Relaxed structures from a DFT study of a Ga vacancy near the interface of HfO2 on GaN(0001)

They can include metastable forms and reference structures, such as a clean host or a free molecule. Learned potentials proposed many of the starting structures, and made any amorphous part.

A periodic cell (Ga74H4Hf36N75O73, charge +3), relaxed in r2SCAN:
262
Lattice="11.4785 0 0 -0.4415 11.47 0 0.3635 -0.1144 23.3649" pbc="T T T"
N 6.716 0.407 0.09
N 8.937 2.591 0.085
N 5.777 3.358 0.097
N 2.566 3.963 0.107
N 4.899 6.361 0.117
N 1.836 7.023 0.14
N 10.248 7.868 0.1
N 0.992 10.251 0.131
N 0.554 1.582 0.186
N 10.969 4.719 0.153
N 6.992 8.625 0.212
N 4.167 9.341 0.223
N 8.004 5.628 0.27
N 9.318 10.92 0.325
N 3.661 0.973 0.355
Ga 0.554 8.429 0.646
Ga 4.367 4.551 0.689
Ga 1.256 5.246 0.746
Ga 8.806 9.071 0.676
Ga 2.802 10.59 0.724
Ga 8.474 0.839 0.775
Ga 10.72 2.903 0.789
Ga 7.544 3.777 0.768
Ga 9.827 6.101 0.795
Ga 3.57 7.597 0.84
Ga 5.842 10.073 0.823
Ga 5.389 1.61 0.861
Ga 2.236 2.194 0.867
Ga 6.626 6.849 0.927
Ga -0.356 11.383 0.966
N 4.441 4.55 2.718
N 1.349 5.284 2.742
N 0.497 8.389 2.73
N 8.86 9.133 2.715
N 8.46 0.751 2.759
N 5.374 1.52 2.806
N 2.26 2.238 2.827
N 10.668 2.995 2.79
N 7.574 3.802 2.76
N 9.763 6.084 2.778
N 3.591 7.605 2.804
N 5.822 9.961 2.802
N 2.733 10.665 2.753
N 6.664 6.84 2.851
N -0.395 11.415 2.881
Ga 1.805 7.068 3.245
Ga 10.176 7.88 3.298
Ga 4.058 9.413 3.347
Ga 0.981 10.172 3.337
Ga 6.707 0.257 3.419
Ga 3.609 0.976 3.39
Ga 0.494 1.746 3.444
Ga 8.897 2.521 3.398
Ga 5.799 3.311 3.372
Ga 2.699 4.031 3.36
Ga 11.07 4.786 3.37
Ga 8.008 5.567 3.419
Ga 4.897 6.299 3.38
Ga 7.116 8.65 3.396
Ga 9.291 10.903 3.395
N 5.806 3.281 5.339
N 1.809 7.085 5.277
N 6.691 0.207 5.378
N 3.589 0.974 5.363
N 0.489 1.753 5.405
N 8.904 2.51 5.381
N 2.705 4.049 5.363
N 11.093 4.824 5.392
N 8.005 5.579 5.394
N 4.899 6.321 5.376
N 10.181 7.871 5.358
N 7.114 8.625 5.378
N 4.019 9.382 5.368
N 0.938 10.17 5.372
N 9.309 10.906 5.37
Ga 0.481 8.376 5.563
Ga 3.568 7.596 5.783
Ga 1.386 5.319 5.87
Ga 11.499 -0.029 5.978
Ga 8.448 0.724 6.013
Ga 5.37 1.488 5.956
Ga 2.264 2.252 5.976
Ga 10.655 3.037 6.029
Ga 7.57 3.777 5.983
Ga 4.487 4.525 5.982
Ga 9.763 6.09 6.005
Ga 6.666 6.85 6.008
Ga 8.861 9.149 6.017
Ga 5.791 9.896 5.996
Ga 2.709 10.669 5.97
N 11.486 -0.007 7.945
N 5.379 1.442 7.899
N 2.268 2.288 7.93
N 7.592 3.761 7.937
N 4.536 4.479 7.919
N 2.668 10.636 7.926
N 8.447 0.701 7.972
N 10.707 3.129 8.009
N 1.612 5.61 8.038
N 9.773 6.116 7.983
N 6.603 6.841 7.979
N 8.844 9.152 7.991
N 5.687 9.834 7.954
N 3.232 7.305 8.06
N 1.975 6.921 8.167
Ga 3.63 1.015 8.548
Ga 6.662 0.165 8.603
Ga 0.513 1.81 8.618
Ga 8.905 2.494 8.595
Ga 5.835 3.2 8.557
Ga 2.814 4.028 8.599
Ga 7.939 5.533 8.598
Ga 11.113 4.93 8.717
Ga 4.879 6.208 8.655
Ga 7.018 8.632 8.667
Ga 3.925 9.362 8.652
Ga 0.969 10.496 8.707
Ga 9.309 10.926 8.694
Ga 9.817 7.791 8.837
N 3.616 0.946 10.45
N 6.672 0.154 10.532
N 8.882 2.45 10.541
N 5.789 3.215 10.47
N 2.749 3.996 10.506
N 7.958 5.553 10.527
N 0.891 10.154 10.523
N 0.54 1.724 10.562
N 4.832 6.316 10.584
N 7.083 8.644 10.597
N 3.977 9.335 10.562
N 9.341 10.902 10.638
N 11.103 4.829 10.673
N 10.127 7.853 10.67
Ga 10.653 2.992 11.098
Ga 7.528 3.738 11.067
Ga 2.697 10.666 11.141
Ga 8.401 0.654 11.209
Ga 5.373 1.451 11.18
Ga 2.349 2.209 11.152
Ga 4.51 4.481 11.213
Ga 6.638 6.856 11.172
N 1.706 7.056 11.188
Ga 0.424 8.406 11.218
Ga 11.523 -0.034 11.335
Ga 1.472 5.211 11.281
Ga 3.508 7.596 11.304
Ga 5.735 9.904 11.307
Ga 9.672 6.049 11.366
Ga 8.809 9.158 11.425
O 10.604 2.812 12.936
O 7.533 3.634 12.904
O 2.479 10.978 12.886
O 5.346 1.243 12.963
O 2.495 2.278 13.004
O 4.864 4.221 13.003
O 6.419 6.868 12.986
H 8.806 9.219 12.963
O 8.3 0.622 13.106
O 2.163 5.128 13.056
O 9.162 6.197 13.092
O 0.512 8.696 13.073
O 5.644 9.911 13.138
O 0.295 0.101 13.157
O 3.451 7.915 13.18
Hf 1.569 7.04 13.781
Hf 0.72 1.956 14.021
Hf 8.832 2.466 13.95
Hf 6.568 5.089 14.119
Hf 3.898 0.812 14.187
Hf 5.191 8.027 14.248
Hf 1.214 10.172 14.391
Hf 3.486 4.401 14.49
O 11.449 5.976 14.617
O 4.793 6.05 14.671
Hf 6.888 11.101 14.677
Hf 9.461 6.225 15.038
O 6.866 9.028 14.974
O 8.829 4.148 15.055
O 1.865 0.805 15.181
O 1.528 3.405 15.229
O 3.085 10.461 15.193
O 10.449 1.908 15.395
O 2.431 5.983 15.406
O 1.445 8.282 15.449
O 7.747 1.707 15.537
O 4 2.504 15.482
O 5.567 0.396 15.554
O 7.451 6.372 15.6
O 5.989 4.105 15.771
O 11.314 10.184 15.833
O 8.564 10.754 15.888
O 4.319 8.401 16.145
O 9.712 7.957 16.237
Hf 0.722 4.976 16.285
Hf 10.713 0.207 16.699
Hf 5.998 2.23 16.712
Hf 7.853 8.853 16.673
O 10.005 5.267 16.811
Hf 9.357 3.175 16.926
Hf 4.202 10.408 16.867
Hf 2.98 7.161 17
Hf 2.527 2.228 17.052
O 6.262 10.194 17.123
Hf 0.016 8.613 17.183
O 2.487 4.379 17.297
O 4.66 5.898 17.325
Hf 6.681 5.495 17.423
O 0.723 6.604 17.506
O 0.84 1.245 17.565
O 7.521 3.475 17.581
O 11.409 3.682 17.646
O 3.547 0.524 17.73
O 6.9 7.532 17.93
O 2.073 8.929 17.857
O 9.798 1.48 18.054
O 4.428 2.833 18.123
O 10.655 10.233 18.212
O 6.125 0.93 18.36
O 8.23 9.589 18.67
Hf 3.834 4.742 18.785
Hf 10.437 5.629 18.832
O 8.454 5.82 18.767
O 4.452 9.859 18.86
O 3.051 6.732 19.09
O 10.45 7.665 19.126
Hf 11.518 2.297 19.192
Hf 6.411 10.583 19.154
O 2.115 2.82 19.319
O 5.873 4.864 19.25
Hf 4.343 1.129 19.629
O 10.041 3.742 19.623
Hf 7.958 7.59 19.707
Hf 2.873 8.959 19.71
Hf 9.661 10.502 19.962
O 11.428 0.588 20.311
O 8.378 0.192 20.433
O 6.475 8.938 20.435
O 2.373 10.75 20.362
O 5.546 2.512 20.707
O 5.731 0.059 20.753
O 1.293 5.175 20.759
O 3.874 4.723 20.945
O 1.362 7.955 20.852
O 9.052 8.764 21.014
Hf 6.148 4.414 21.145
O 10.033 5.922 21.062
O 4.014 7.95 21.128
O 6.908 6.468 21.17
O 2.941 1.518 21.322
O 11.659 2.879 21.291
O 7.926 3.435 21.279
Hf 10.85 7.842 21.27
O 11.17 9.886 21.267
Hf 2.129 3.376 21.387
Hf 2.626 6.462 21.374
Hf 7.099 1.345 21.496
Hf 1.444 -0.03 21.598
Hf 9.969 3.952 21.642
Hf 5.804 8.025 22.015
H 8.258 5.749 22.642
H 3.984 0.974 22.701
H 9.791 10.818 22.678

A periodic cell (Ga74H4Hf36N75O73, charge +3), relaxed in r2SCAN:
262
Lattice="11.4785 0 0 -0.4415 11.47 0 0.3635 -0.1144 23.3649" pbc="T T T"
N 6.718 0.406 0.09
N 8.935 2.589 0.081
N 5.779 3.357 0.096
N 2.565 3.966 0.124
N 4.901 6.363 0.115
N 1.838 7.021 0.143
N 10.248 7.869 0.089
N 0.998 10.25 0.115
N 0.555 1.571 0.181
N 10.972 4.721 0.182
N 6.998 8.624 0.215
N 4.171 9.343 0.219
N 8.004 5.628 0.271
N 9.324 10.914 0.332
N 3.668 0.966 0.356
Ga 0.551 8.432 0.646
Ga 4.374 4.556 0.682
Ga 8.813 9.066 0.693
Ga 2.801 10.584 0.732
Ga 8.479 0.833 0.774
Ga 10.721 2.89 0.776
Ga 7.545 3.777 0.769
Ga 1.258 5.253 0.758
Ga 9.823 6.114 0.795
Ga 3.572 7.6 0.838
Ga 5.846 10.072 0.826
Ga 5.393 1.61 0.862
Ga 2.237 2.182 0.853
Ga 6.625 6.853 0.932
Ga -0.345 11.369 0.972
N 4.453 4.56 2.713
N 0.493 8.398 2.688
N 8.876 9.121 2.728
N 8.463 0.743 2.758
N 5.377 1.526 2.808
N 2.258 2.224 2.814
N 10.662 2.971 2.779
N 7.576 3.805 2.763
N 1.348 5.295 2.797
N 9.754 6.101 2.779
N 3.591 7.615 2.797
N 5.83 9.963 2.802
N 2.729 10.657 2.757
N 6.657 6.846 2.856
N -0.384 11.399 2.885
Ga 1.799 7.125 3.246
Ga 2.722 4.007 3.307
Ga 11.027 4.769 3.312
Ga 10.212 7.888 3.347
Ga 6.709 0.259 3.419
Ga 3.612 0.965 3.384
Ga 0.494 1.727 3.44
Ga 8.888 2.511 3.395
Ga 5.801 3.317 3.376
Ga 8.001 5.577 3.421
Ga 4.887 6.316 3.388
Ga 7.128 8.654 3.402
Ga 4.065 9.419 3.355
Ga 0.981 10.143 3.383
Ga 9.3 10.895 3.4
N 2.711 4.027 5.341
N 1.809 7.109 5.272
N 6.691 0.221 5.376
N 3.598 0.986 5.351
N 0.487 1.736 5.403
N 8.888 2.506 5.38
N 5.793 3.304 5.351
N 11.055 4.79 5.365
N 7.994 5.588 5.397
N 4.882 6.343 5.385
N 10.225 7.861 5.381
N 7.13 8.631 5.382
N 4.037 9.396 5.361
N 0.957 10.143 5.383
N 9.32 10.898 5.371
Ga 1.363 5.304 5.506
Ga 3.557 7.627 5.832
Ga 0.508 8.366 5.865
Ga 8.454 0.709 6.006
Ga 5.371 1.501 5.96
Ga 2.259 2.237 5.957
Ga 10.645 3.003 6.014
Ga 7.566 3.786 5.983
Ga 4.468 4.554 5.968
Ga 9.759 6.085 5.997
Ga 6.655 6.867 6.008
Ga 8.889 9.133 6.031
Ga 5.808 9.906 5.998
Ga 2.725 10.682 5.977
Ga 11.078 11.41 5.994
N 5.385 1.496 7.908
N 2.241 2.258 7.914
N 7.58 3.787 7.943
N 4.443 4.576 7.922
N 2.727 10.722 7.923
N 8.46 0.664 7.965
N 10.665 3.01 8
N 9.756 6.075 7.976
N 6.545 6.873 7.978
N 3.168 7.666 8.027
N 0.888 8.219 8.039
N 8.943 9.086 7.997
N 5.762 9.864 7.954
N 11.105 11.381 7.954
N 1.869 7.322 8.178
Ga 6.674 0.185 8.603
Ga 3.64 0.99 8.556
Ga 0.512 1.694 8.632
Ga 8.841 2.436 8.599
Ga 5.829 3.254 8.556
Ga 7.888 5.594 8.599
Ga 3.99 9.466 8.639
Ga 1.014 10.202 8.607
Ga 2.929 3.805 8.691
Ga 4.768 6.336 8.659
Ga 10.206 7.797 8.721
Ga 7.109 8.64 8.66
Ga 9.354 10.881 8.676
Ga 10.734 4.713 8.82
N 6.669 0.183 10.534
N 3.618 0.986 10.461
N 8.862 2.453 10.546
N 5.77 3.258 10.465
N 2.728 4.006 10.522
N 7.938 5.574 10.525
N 0.911 10.157 10.509
N 0.538 1.722 10.573
N 4.801 6.359 10.583
N 10.165 7.851 10.628
N 7.088 8.665 10.591
N 3.99 9.378 10.561
N 9.351 10.909 10.625
N 11.058 4.805 10.689
Ga 10.639 2.948 11.134
Ga 7.52 3.76 11.073
Ga 2.682 10.692 11.128
Ga 8.407 0.641 11.213
Ga 5.372 1.48 11.185
Ga 2.331 2.2 11.193
Ga 4.506 4.531 11.22
Ga 6.622 6.889 11.164
N 1.701 7.075 11.182
Ga 0.424 8.435 11.237
Ga 1.443 5.243 11.253
Ga 3.493 7.646 11.304
Ga 5.743 9.925 11.308
Ga 11.109 11.41 11.311
Ga 9.643 6.11 11.357
Ga 8.84 9.142 11.374
O 7.519 3.641 12.909
H 8.847 9.196 12.916
O 2.486 11.001 12.884
O 5.348 1.275 12.968
O 2.491 2.307 13.031
O 10.592 2.806 12.958
O 4.846 4.228 12.996
O 2.132 5.13 13.035
O 6.401 6.876 12.979
O 0.309 0.103 13.146
O 8.298 0.619 13.111
O 9.154 6.203 13.091
O 0.511 8.7 13.093
O 5.649 9.928 13.143
O 3.438 7.935 13.183
Hf 1.56 7.043 13.785
Hf 0.704 1.939 14.043
Hf 8.812 2.467 13.959
Hf 6.546 5.1 14.121
Hf 3.906 0.818 14.19
Hf 5.179 8.032 14.248
Hf 1.223 10.177 14.392
Hf 3.449 4.39 14.469
O 11.441 5.982 14.622
O 4.773 6.049 14.663
Hf 6.885 11.094 14.678
Hf 9.453 6.225 15.037
O 6.861 9.024 14.974
O 8.839 4.146 15.06
O 1.875 0.806 15.191
O 1.514 3.406 15.234
O 3.095 10.458 15.189
O 10.446 1.896 15.402
O 2.421 5.974 15.402
O 7.747 1.708 15.547
O 3.994 2.516 15.483
O 1.451 8.279 15.457
O 5.566 0.404 15.557
O 7.442 6.374 15.596
O 5.999 4.107 15.775
O 11.321 10.188 15.835
O 8.563 10.749 15.889
O 4.319 8.4 16.148
O 9.71 7.958 16.238
Hf 0.711 4.977 16.291
Hf 10.705 0.199 16.709
Hf 5.993 2.235 16.718
Hf 7.851 8.851 16.672
O 9.997 5.272 16.817
Hf 9.353 3.172 16.931
Hf 4.203 10.409 16.869
Hf 2.975 7.159 16.997
Hf 2.524 2.229 17.056
O 6.261 10.198 17.12
Hf 0.016 8.612 17.183
O 2.473 4.38 17.308
O 4.656 5.894 17.322
Hf 6.677 5.494 17.425
O 0.721 6.605 17.508
O 0.835 1.247 17.568
O 7.519 3.474 17.59
O 3.546 0.525 17.729
O 11.397 3.682 17.651
O 6.898 7.531 17.929
O 2.072 8.929 17.859
O 9.794 1.476 18.061
O 4.422 2.836 18.125
O 10.655 10.229 18.217
O 6.121 0.931 18.362
O 8.227 9.591 18.668
Hf 3.828 4.746 18.786
Hf 10.429 5.627 18.836
O 8.448 5.818 18.775
O 4.453 9.858 18.86
O 3.051 6.735 19.087
O 10.445 7.662 19.126
Hf 11.513 2.295 19.198
Hf 6.409 10.586 19.155
O 2.109 2.816 19.326
O 5.868 4.867 19.25
Hf 4.339 1.129 19.634
O 10.034 3.738 19.628
Hf 7.955 7.593 19.707
Hf 2.873 8.96 19.71
Hf 9.657 10.505 19.965
O 11.423 0.592 20.32
O 8.374 0.194 20.433
O 6.475 8.941 20.436
O 2.376 10.757 20.355
O 5.543 2.513 20.708
O 5.729 0.06 20.755
O 1.296 5.177 20.763
O 3.873 4.723 20.949
O 1.363 7.956 20.853
O 9.051 8.767 21.012
Hf 6.145 4.417 21.143
O 10.035 5.919 21.066
O 4.016 7.949 21.127
O 6.908 6.47 21.17
O 2.942 1.521 21.33
O 11.656 2.887 21.299
O 7.923 3.437 21.278
Hf 10.849 7.845 21.269
O 11.171 9.886 21.262
Hf 2.127 3.378 21.389
Hf 2.627 6.465 21.379
Hf 7.097 1.346 21.497
Hf 1.446 -0.033 21.6
Hf 9.959 3.954 21.643
Hf 5.806 8.029 22.018
H 8.252 5.751 22.644
H 3.996 0.96 22.702
H 9.799 10.803 22.685

A periodic cell (Ga74H4Hf36N75O73, charge +3), relaxed in r2SCAN:
262
Lattice="11.4785 0 0 -0.4415 11.47 0 0.3635 -0.1144 23.3649" pbc="T T T"
N 6.721 0.411 0.083
N 8.938 2.592 0.069
N 5.781 3.361 0.08
N 2.569 3.965 0.092
N 10.971 4.718 0.132
N 4.899 6.37 0.139
N 1.847 7.027 0.149
N 10.257 7.868 0.091
N 0.996 10.252 0.12
N 0.56 1.58 0.167
N 7.002 8.629 0.201
N 3.666 0.979 0.341
N 8.012 5.627 0.254
N 4.17 9.339 0.251
N 9.325 10.922 0.316
Ga 0.559 8.431 0.643
Ga 4.367 4.548 0.679
Ga 1.256 5.242 0.739
Ga 8.817 9.073 0.669
Ga 2.801 10.599 0.712
Ga 8.483 0.841 0.767
Ga 10.723 2.902 0.776
Ga 7.547 3.778 0.758
Ga 9.835 6.101 0.787
Ga 5.858 10.08 0.812
Ga 5.392 1.615 0.851
Ga 2.237 2.198 0.859
Ga 6.643 6.853 0.914
Ga 3.57 7.597 0.863
Ga -0.349 11.385 0.959
N 8.47 0.752 2.748
N 7.573 3.802 2.749
N 4.439 4.539 2.7
N 1.346 5.272 2.718
N 0.5 8.39 2.724
N 8.87 9.135 2.705
N 2.731 10.68 2.737
N 5.378 1.523 2.797
N 2.26 2.242 2.812
N 10.67 2.989 2.767
N 9.772 6.082 2.76
N 6.685 6.845 2.836
N 5.846 9.972 2.789
N 3.589 7.606 2.867
N -0.386 11.413 2.872
Ga 1.769 7.042 3.248
Ga 4.932 6.271 3.337
Ga 10.178 7.875 3.296
Ga 4.077 9.457 3.3
Ga 0.987 10.171 3.338
Ga 6.72 0.272 3.409
Ga 3.607 0.989 3.384
Ga 0.497 1.748 3.439
Ga 8.903 2.524 3.387
Ga 5.8 3.312 3.37
Ga 2.691 4.035 3.372
Ga 11.074 4.777 3.377
Ga 8.025 5.564 3.41
Ga 7.132 8.654 3.387
Ga 9.302 10.904 3.389
N 5.796 3.296 5.342
N 2.7 4.053 5.34
N 11.081 4.804 5.349
N 1.793 7.058 5.298
N 10.185 7.861 5.345
N 4.046 9.416 5.34
N 6.7 0.222 5.368
N 3.594 0.979 5.355
N 0.491 1.748 5.395
N 8.894 2.51 5.364
N 8.006 5.578 5.382
N 4.924 6.317 5.353
N 7.127 8.63 5.373
N 0.956 10.164 5.368
N 9.321 10.903 5.364
Ga 3.58 7.609 5.45
Ga 0.484 8.369 5.566
Ga 5.37 1.499 5.946
Ga 8.463 0.728 5.998
Ga 2.264 2.266 5.972
Ga 10.649 3.033 6.022
Ga 7.567 3.779 5.976
Ga 4.456 4.539 5.968
Ga 1.358 5.282 6.027
Ga 9.778 6.067 5.993
Ga 6.681 6.853 5.988
Ga 8.882 9.144 6.016
Ga 5.817 9.912 5.97
Ga 2.722 10.677 5.962
Ga 11.074 11.437 5.977
N 5.382 1.464 7.898
N 2.265 2.269 7.923
N 7.566 3.765 7.936
N 4.464 4.548 7.922
N 1.346 5.272 7.938
N 5.792 9.89 7.939
N 2.711 10.658 7.927
N 11.08 11.425 7.942
N 8.477 0.693 7.958
N 10.646 3.041 7.996
N 9.77 6.079 7.971
N 6.654 6.862 7.969
N 8.886 9.134 7.991
N 0.749 8.111 8.183
N 1.669 7.474 8.38
Ga 3.615 1.068 8.546
Ga 5.803 3.224 8.548
Ga 6.724 0.238 8.602
Ga 0.507 1.782 8.601
Ga 8.892 2.482 8.592
Ga 2.678 4.084 8.584
Ga 8.01 5.522 8.593
Ga 11.129 4.839 8.675
Ga 7.09 8.649 8.675
Ga 0.99 10.425 8.698
Ga 9.342 10.915 8.686
Ga 5.118 6.09 8.754
Ga 9.925 7.771 8.792
Ga 4.119 9.727 8.757
N 3.621 0.963 10.45
N 6.68 0.177 10.533
N 8.871 2.455 10.544
N 5.779 3.242 10.462
N 2.745 4.009 10.509
N 7.958 5.563 10.524
N 0.904 10.168 10.541
N 0.54 1.732 10.556
N 4.849 6.339 10.595
N 7.098 8.664 10.605
N 4.005 9.382 10.585
N 9.353 10.912 10.634
N 11.089 4.823 10.672
N 10.147 7.855 10.655
Ga 2.343 2.232 11.146
Ga 10.649 2.998 11.094
Ga 7.526 3.748 11.067
Ga 8.418 0.664 11.219
Ga 5.373 1.473 11.178
Ga 4.48 4.476 11.225
Ga 1.456 5.229 11.249
Ga 6.681 6.881 11.201
N 1.712 7.08 11.159
Ga 0.421 8.428 11.247
Ga 2.679 10.703 11.162
Ga 11.537 -0.019 11.33
Ga 3.506 7.62 11.286
Ga 5.78 9.932 11.347
Ga 9.691 6.048 11.354
Ga 8.846 9.16 11.412
O 10.599 2.798 12.935
O 7.527 3.638 12.904
O 2.495 10.983 12.907
O 5.342 1.266 12.958
O 2.498 2.285 13.003
O 4.867 4.234 13.005
O 2.169 5.15 13.042
O 6.425 6.88 12.998
H 8.831 9.22 12.95
O 8.299 0.621 13.117
O 9.165 6.209 13.082
O 0.518 8.698 13.093
O 0.308 0.101 13.158
O 3.466 7.927 13.159
O 5.651 9.934 13.163
Hf 1.578 7.044 13.787
Hf 8.832 2.47 13.948
Hf 0.722 1.957 14.016
Hf 6.569 5.092 14.124
Hf 3.907 0.828 14.194
Hf 5.189 8.032 14.26
Hf 1.225 10.18 14.406
Hf 3.474 4.407 14.483
O 11.454 5.985 14.613
O 4.793 6.058 14.672
Hf 6.903 11.103 14.705
O 8.828 4.155 15.048
Hf 9.464 6.229 15.028
O 6.876 9.024 14.976
O 1.869 0.813 15.187
O 1.529 3.415 15.217
O 3.094 10.473 15.205
O 10.454 1.91 15.394
O 2.435 5.988 15.406
O 4.001 2.517 15.485
O 1.466 8.285 15.456
O 5.575 0.415 15.557
O 7.764 1.715 15.554
O 7.456 6.38 15.604
O 5.996 4.112 15.775
O 11.322 10.182 15.84
O 8.578 10.748 15.895
O 4.323 8.41 16.15
O 9.719 7.956 16.237
Hf 0.723 4.977 16.282
Hf 10.723 0.212 16.699
Hf 6.003 2.24 16.721
Hf 7.861 8.842 16.674
O 10.01 5.268 16.804
Hf 9.357 3.174 16.922
Hf 4.214 10.423 16.871
Hf 2.98 7.168 17.003
Hf 2.529 2.234 17.055
O 6.276 10.207 17.111
Hf 0.019 8.614 17.194
O 2.49 4.383 17.292
O 4.66 5.904 17.324
Hf 6.682 5.502 17.424
O 0.729 6.602 17.503
O 0.846 1.243 17.57
O 7.524 3.482 17.587
O 11.413 3.675 17.631
O 3.549 0.527 17.734
O 6.891 7.539 17.936
O 2.068 8.93 17.867
O 9.801 1.482 18.052
O 4.429 2.836 18.125
O 10.657 10.237 18.213
O 6.126 0.927 18.357
O 8.233 9.583 18.671
Hf 3.835 4.746 18.783
Hf 10.439 5.638 18.822
O 8.457 5.835 18.759
O 4.462 9.855 18.856
O 3.057 6.738 19.093
O 10.473 7.675 19.117
Hf 11.518 2.302 19.188
O 5.875 4.867 19.247
Hf 6.418 10.584 19.152
O 2.109 2.838 19.313
Hf 4.345 1.124 19.634
O 10.046 3.753 19.611
Hf 7.954 7.594 19.714
Hf 2.878 8.962 19.714
Hf 9.666 10.504 19.96
O 11.431 0.592 20.309
O 8.382 0.193 20.426
O 6.478 8.944 20.442
O 2.388 10.757 20.363
O 5.55 2.509 20.702
O 5.739 0.058 20.752
O 1.294 5.188 20.77
O 3.878 4.727 20.941
O 1.374 7.961 20.86
O 10.028 5.931 21.048
O 9.06 8.763 21.009
Hf 6.152 4.407 21.138
O 4.018 7.959 21.135
O 6.901 6.469 21.174
O 2.943 1.527 21.308
O 11.656 2.884 21.28
O 7.931 3.436 21.264
Hf 10.86 7.843 21.265
O 11.178 9.888 21.258
Hf 2.126 3.384 21.383
Hf 2.636 6.466 21.382
Hf 7.108 1.348 21.491
Hf 1.447 -0.024 21.594
Hf 9.972 3.96 21.634
Hf 5.806 8.026 22.02
H 8.265 5.747 22.626
H 3.99 0.985 22.688
H 9.8 10.82 22.669
